Calculated properties

the gas-phase dissociative electron attachment e⁻ + Hf(OMe)4(NMe3) → Hf(OMe)4⁻ + NMe3 was studied in B2GP-PLYP-D3(BJ)//ωB97X-D3(BJ) (remark: not checked against measurements), where its thermochemical threshold at 0 K equals 1.67 eV.

Within B2GP-PLYP-D3(BJ)//ωB97X-D3(BJ), the gas-phase ion-pair formation e⁻ + P(NEtMe)2(OH) → P(NEtMe)2⁺ + OH⁻ + e⁻ (remark: not checked against measurements) is found to have a thermochemical threshold at 0 K of 7.59 eV.